Computed values

* NiSi2 (fluorite, C1), Σ11 (113)[1-10] symmetric tilt GB, Ti on Ni site, Γ = 1/0.72 atoms/nm²: DFT (r2SCAN) (remark: not checked against measurements) segregation energy from its most stable form, off the lattice sites beside an empty Ni site, in bulk NiSi2 (negative if bound) (most stable site) -0.95 eV
* beta-Ga2O3 (C2/m), Fe on Ga's site next to Zn on Ga's site, in its lowest form at each charge: DFT (r2SCAN) (remark: the spin is unsure; the supercell may bias an open shell's anisotropy; not checked against measurements) strain derivative of the defect formation energy, dE_f/dε, for biaxial tension in the (001) plane, q = +1, EF at the VBM 42 meV/%, strain sensitivity of the charged-state formation energy at the VBM, q = +1, uniaxial tensile stress along [100], signed per unit tensile strain 22 meV/%
* *CH3CHOH → *CH2CHOH + *H over Pt(111): RPBE//rev-vdW-DF2 activation energy (Ea) relative to the adsorbed reactant state 0.95 eV
* O diffusion along the coincidence interface of Rh(111) with Si-terminated 3C-SiC(111), periodic interface cell with 4:3 surface cells, 30° between the lattices, SiC strain 0.7% × 0.7%: DFT (r2SCAN) (remark: this method missed its lab check; an idealized interface) segregation energy relative to the most stable site in bulk Rh (negative = favourable) -1.93 eV